DFT results

Formula & Symmetry & Case & Method & Result \\
\hline
O4ScTiV & P4122, #91 & - & r2SCAN+U & calculated density 4.23 g/cm^3; decomposition energy (negative if stable) 59 meV per atom \\
Na4O3Zn & Cc, #9 & without spin polarization & r2SCAN+U & calculated density 2.91 g/cm^3 \\